BaNa2HfSe3S (Cm)
functional: HSE06
computed electronic band gap: 3.01 eV

CuScMg2 (F-43m, No. 216)
functional: AM05+SOC
computed electronic band gap: 0.00 eV

TlCdFBr2 (P21/m), +0.5% biaxial strain in the (001) plane
functional: HSE06
computed electronic band gap: 4.20 eV

LuSi (Cmcm)
functional: HISS
computed electronic band gap: 0.00 eV
lab value: band gap 0 eV (metallic, no gap)